TaSnPtS6 [P1], Nb substituting for Ta, 1 in 4 by r2SCAN (remark: doubtful: it includes the strain energy of another functional's geometry) -> ΔE_sub -0.5 eV
V3Ag2SbS6 [P31m], S-site P (P_S) (3-fold site), on 1 of 18 sublattice sites by r2SCAN -> mean density of states in a window of roughly ±0.4 eV centred on E_F 0.574 states/eV per atom
intermetallic MoPd3 [I4/mmm], (100)-oriented surface, 7.7 Å thick by rev-vdW-DF2 -> mean density of states in a window of roughly ±0.2 eV centred on E_F 1.067 states/eV per atom
intermetallic Ru4Co3NiAl8 [I4/mmm] by PBEsol -> ΔH_f -0.7 eV per atom
silicon diphosphate [P2_1/c], neutral O self-interstitial (O_i), 40-atom supercell, referenced to the pure elements by MACE-MPA-0+D3(BJ) (machine-learned potential) -> energy of formation 2.9 eV
intermetallic TiPd [P4/mmm], (110)-oriented surface, 9.9 Å thick by HISS -> calculated E_g 0.0 eV
titanium aluminium carbide 312 MAX phase, Ti-site Pb (Pb_Ti) (6-fold site), on 1 of 24 sublattice sites by HSE03 -> mean density of states in a window of roughly ±0.4 eV centred on E_F 0.238 states/eV per atom
strontium ruthenium iridium silicide SrRuIrSi2 [I-4m2] by r2SCAN -> calculated E_g 0.0 eV
intermetallic V3W5 [P4/mmm], (110)-oriented surface, 4.4 Å thick by HISS -> mean density of states in a window of roughly ±0.2 eV centred on E_F 0.902 states/eV per atom
lithium magnesium hydride LiMgH3 [R-3], (11-20)-oriented surface, 5.0 Å thick by WC -> calculated E_g 2.7 eV
Rh5Cu [C2/m] by r2SCAN -> V/N 13 Å³ per atom
intermetallic Co2PtNi9 [P-3m1] by PBEsol -> calculated E_g 0.0 eV